Calculated properties

formula; space group; system; functional; remark; result; measured
ordered GaSe0.25S0.75; -; ultrathin sheet, +1.6% in-plane uniaxial strain perpendicular to the shortest lattice vector; r²SCAN; -; "ΔE vs. the undeformed cell 1.639 meV/atom; uniaxial membrane stress (negative in compression) 1.262 N/m"; -
monoclinic ordered Sn0.4Si0.6C; No. 8; uniaxial strain ε = +2.4% along [010]; GGA-PBE; -; "longest C bond length in the first coordination shell 2.202 Å; avg. transverse strain εT -0.434 %"; -
trigonal InAlNSb; No. 156; -; PBE+D3(BJ); without LO-TO splitting; ω_max(Γ) 655 cm-1; -
monoclinic MoNbS3Se; No. 6; -; GFN1-xTB (tight binding); without LO-TO splitting; ω_max(Γ) 367 cm-1; -
monoclinic Pt3Ni4; No. 12; spin-restricted; GGA-PBE; doubtful; density of electronic states g(E) within roughly 0.4 eV on either side of the Fermi level 1.941 states/eV per atom; -
Ge2O3H2; R-3; -; PET-MAD-S 1.6+D3(BJ) (machine-learned potential); -; V/N 13.3 Å3/atom; -
monoclinic SnGeSi4O12; No. 5; (001) in-plane biaxial strain of -1.6%; GGA-PBEsol; -; "a-axis length 8.738 Å; lattice constant b 4.825 Å; unit cell dimension c 11.30 Å; D_calc 3.456 g/cm3; mean distance to the closest neighbouring atom 1.651 Å; shortest Ge nearest-neighbour distance 1.741 Å"; -
trigonal TiSn3S4Se4; No. 156; -; PET-OMAD-S+D3(BJ) (machine-learned potential); -; frequency of the lowest Γ-point optical mode (negative values denote imaginary frequencies) 20.63 cm-1; -
Pb2GaSbO6; P4/mmm; -; DFT-LDA; -; electron effective mass m* 0.20 m0; -
double perovskite Ba2YBiO6; No. 225; using the Ba2YNbO6 cell parameters; GW (G₀W₀@PBEsol); -; theoretical energy gap 4.14 eV; -
PdAuSn8; C222; +1.5% biaxial strain in the (100) plane; PET-OMAD-S (machine-learned potential); -; V/N 24.5 Å3/atom; -
Ca2SnPCl3; P4/mmm; -; GGA-PBE; doubtful: the k-mesh, or the interpolation on it, may be too coarse; density of electronic states g(E) within roughly 0.2 eV on either side of the Fermi level 0.117 states/eV per atom; -
NaBaTiBiO6; F-43m; -; MACE-MPA-0 (machine-learned potential); -; formation energy -2.18 eV/atom; -
KFe2S6; Fd-3m; on the lattice of KOs2S6; PW91; -; "density of electronic states g(E) within roughly 0.4 eV on either side of the Fermi level 0.927 states/eV per atom; spin polarization near EF -30.65 %; highest spin magnetic moment among all atomic sites 1.988 Bohr magnetons"; -
tetragonal LaBiAl2O6; No. 121; uniaxial strain ε = -0.75% along [100]; DFT-LDA; -; theoretical minimum vertical band gap 2.347 eV; -
trigonal Na2PdC2; No. 164; -; GGA-PBEsol; doubtful; "average high-frequency dielectric constant 7.910; direction-averaged n(0) 2.812"; -
trigonal ordered Ga0.375Al0.625As; No. 156; (11-20) in-plane biaxial strain of +2.4%; GGA-PBE; -; electron effective mass m* 0.05 m0; -
orthorhombic La3ReO8; No. 63; +1% strain along [100], no Poisson relaxation; GGA-PBEsol; -; theoretical minimum vertical band gap 1.853 eV; -
NaCl-type ZnTe; -; -; GGA-PBEsol; -; formation energy -0.16 eV/atom; ZnTe (F-43m): formation enthalpy = -28.1 kcal/mol (298 K)
Ga3Al3P4As2; Pmm2; +2% uniaxial strain along [010]; HSE06@PBE; -; theoretical minimum vertical band gap 1.979 eV; -
orthorhombic NbMo; No. 65; under +3.6% shear between [010] and [001]; GGA-PBEsol; -; "density of electronic states g(E) within roughly 0.2 eV on either side of the Fermi level 0.609 states/eV per atom; avg. Fermi velocity vF 7.723 10⁵ m/s; ΔE vs. the undeformed cell 8.382 meV/atom; stress in shear 4.524 GPa"; -
hexagonal AuInO2; No. 194; uniaxial strain ε = -1.2% along [11-20]; GGA-PBEsol; -; V/N 14.6 Å3/atom; -
tetragonal ordered AlAs0.5Sb0.5; No. 115; -; PET-OMat-S (machine-learned potential); -; formation energy -0.29 eV/atom; -
trigonal InAl5N6; No. 156; (0001) in-plane biaxial strain of -0.8%; PET-OMAD-S (machine-learned potential); -; "ΔE vs. the undeformed cell 1.800 meV/atom; average in-plane stress (tensile positive) -3.233 GPa"; -